HfNbO4 (space group P-4m2) | PBE | ΔEf -2.93 eV per atom
Al8 Co3 Dy1 Er2 (space group Immm) | PBE | ΔEf -0.46 eV per atom
ordered AlSe0.75S0.25 (space group P3m1) | PBE+D3(BJ) | ΔEf -0.71 eV per atom
ordered Mo0.75W0.25Se2 (space group Imm2) | MACE-MPA-0 (machine-learned potential) (remark: doubtful: it includes the strain energy of another functional's geometry) | ΔEf -0.64 eV per atom
Ag4 Cu1 Ni1 Sb2 (space group Pmm2) | PBE | ΔEf 0.10 eV per atom
ordered Ga0.25Al0.75Te (space group I-42m) | MACE-MPA-0 (machine-learned potential) | ΔEf -0.13 eV per atom
Mo1 Nb1 S4 (space group R3m) | PET-OMat-S (machine-learned potential) (remark: doubtful: it includes the strain energy of another functional's geometry) | ΔEf -0.91 eV per atom
Cd1 S2 Sn1 (space group P-6m2) | rev-vdW-DF2 | ΔEf -0.37 eV per atom